Ru(0001) (clean surface), reaction RuO4 → RuO3* + O*, surface cell area 1.01 nm², p = 10 Pa by transition-state theory on rev-vdW-DF2//r²SCAN+rVV10 (remark: this method missed its lab check on sticking probabilities; a higher saddle may lie on the way; a lower, reacted state exists; its electronic state is in doubt; other bonds change too; the path was followed in a higher electronic state) → log10(net TOF / s⁻¹) at 150 °C, without competing reactions 4.3, log10(net TOF / s⁻¹) at 250 °C, without competing reactions 4.3, log10(net TOF / s⁻¹) at 350 °C, without competing reactions 4.2, log10(net TOF / s⁻¹) at 450 °C, without competing reactions 4.1
non-crystalline SiO₂ with 4.1 surface OH groups per square nanometer, reaction O-H* + Hf(NO3)4 → O-Hf(NO3)3* + HNO3 at a full inhibitor layer of (dimethylamino)trimethylsilane (bound by SiMe3(NMe2) + H* → SiC3H9* + C2H7N; 2.8 per nm²), less one molecule per cell,, surface cell area 1.45 nm², p = 10 Pa by transition-state theory on r²SCAN+rVV10 (remark: not checked against measurements; one patch of a glass that a learned potential made; the slab has a lower form; with estimated vibrations) → log10(net TOF / s⁻¹) at 150 °C, without competing reactions 0.8, log10(net TOF / s⁻¹) at 250 °C, without competing reactions 1.1, log10(net TOF / s⁻¹) at 350 °C, without competing reactions 1.3
amorphous Si3N4 with 4.3 NH2 and 4.3 NH per nm², reaction N-H* + Ru(EtCp)(dmpd) → N-Ru(EtCp)* + Hdmpd (Ru(EtCp)(dmpd) = (2,4-dimethylpentadienyl)(ethylcyclopentadienyl)ruthenium) at a full inhibitor layer of acetic acid (bound by AcOH + NH2* → C2H3O2* + NH3; 4.3 per nm²), less one molecule per cell,, 1.16 nm² cell, gas at 10 Pa by transition-state theory on ωB97M-V//r²SCAN+rVV10 (remark: not checked against measurements; from a constrained structure, not a true saddle; its edge-sharing tetrahedra may be unusually reactive; one patch of a glass that a learned potential made; the slab has a lower form; with estimated vibrations) → log10(net TOF / s⁻¹) at 150 °C, without competing reactions -25.1, log10(net TOF / s⁻¹) at 250 °C, without competing reactions -20.4, log10(net TOF / s⁻¹) at 350 °C, without competing reactions -17.3
bare Cu(111), reaction SiH3(nBu) → SiH2(nBu)* + H* (SiH3(nBu) = butylsilane), 0.88 nm² cell, gas at 10 Pa by transition-state theory on optB88-vdW//r²SCAN+rVV10 (remark: r2SCAN+rVV10 missed its lab check on sticking probabilities; assumes that the H is carried off; no saddle was found) → log10(net TOF / s⁻¹) at 150 °C, without competing reactions 4.4, log10(net TOF / s⁻¹) at 250 °C, without competing reactions 4.4, log10(net TOF / s⁻¹) at 350 °C, without competing reactions 4.3, log10(net TOF / s⁻¹) at 450 °C, without competing reactions 4.3
non-crystalline Al₂O₃ with 7.2 surface OH groups per square nanometer, reaction [C4H9O3P]H* + Ru(EtCp)2 → [C4H9O3P]Ru(EtCp)* + EtCpH (Ru(EtCp)2 = bis(ethylcyclopentadienyl)ruthenium) at a full inhibitor layer of butylphosphonic acid (bound by BuPO3H2 + OH* → PC4H10O3* + H2O; 5.4 per nm²), surface cell area 1.11 nm², p = 10 Pa by transition-state theory on HSE06-D3(BJ)//r²SCAN+rVV10 (remark: not checked against measurements; an unconfirmed saddle; one patch of a glass that a learned potential made; the reference layer relaxed to a lower form; the separated products may be too high; the slab has a lower form; with estimated vibrations) → log10(net TOF / s⁻¹) at 150 °C, without competing reactions -42.5, log10(net TOF / s⁻¹) at 250 °C, without competing reactions -34.8, log10(net TOF / s⁻¹) at 350 °C, without competing reactions -29.6
non-crystalline HfO₂ with 6.7 surface OH groups per square nanometer, reaction O-H* + HfCl4 → O-HfCl3* + HCl at a full inhibitor layer of butylamine (bound by BuNH2 + OH* → C4H10N* + H2O; 4.2 per nm²), less one molecule per cell,, surface cell area 1.19 nm², p = 10 Pa by transition-state theory on HSE06-D3(BJ)//r²SCAN+rVV10 (remark: not checked against measurements; an unconfirmed saddle; one patch of a glass that a learned potential made; the separated products may be too high; with estimated vibrations) → log10(net TOF / s⁻¹) at 150 °C, without competing reactions -0.4, log10(net TOF / s⁻¹) at 250 °C, without competing reactions 2.2, log10(net TOF / s⁻¹) at 350 °C, without competing reactions 3.7
W(110) (clean surface), reaction [C5H14NSi]* + HfCp(OMe)3 → OMe* + [C5H14NSi]Hf(C5H5)(OMe)2* (HfCp(OMe)3 = (cyclopentadienyl)trimethoxohafnium) at a full inhibitor layer of (dimethylamino)trimethylsilane (bound by SiMe3(NMe2) → SiC5H14N* + ½ H2; 2.0 per nm²), surface cell area 1.48 nm², p = 10 Pa by transition-state theory on r²SCAN+rVV10 (remark: not checked against measurements; the product can fall back, so it assumes a further step that takes 1 s; with estimated vibrations) → log10(net TOF / s⁻¹) at 150 °C, without competing reactions -27.7, log10(net TOF / s⁻¹) at 250 °C, without competing reactions -26.1, log10(net TOF / s⁻¹) at 350 °C, without competing reactions -24.9
Mo(110) (clean surface), reaction Mo(CO)6 → Mo(CO)5* + CO* at a full inhibitor layer of (dimethylamino)trimethylsilane (bound by SiMe3(NMe2) → SiC5H14N* + ½ H2; 2.0 per nm²), surface cell area 1.54 nm², p = 10 Pa by transition-state theory on r²SCAN+rVV10 (remark: not checked against measurements; from a constrained structure, not a true saddle; its electronic state is in doubt; the inhibitors move aside, over an unknown barrier; the rate leaves out the wait in a deeper state, so may be far too fast; the top may be a constrained point on the way into the layer; with estimated vibrations) → log10(net TOF / s⁻¹) at 150 °C, without competing reactions -4.9, log10(net TOF / s⁻¹) at 250 °C, without competing reactions -4.3, log10(net TOF / s⁻¹) at 350 °C, without competing reactions -3.9